* SnHgSeTe (R3m): DFT (PBEsol) density of electronic states g(E) within roughly 0.2 eV on either side of the Fermi level 0.400 states/eV per atom, mean Fermi speed 8.165 10⁵ m/s
* alpha-lithium aluminate: HSEsol calculated VBM–CBM gap 8.27 eV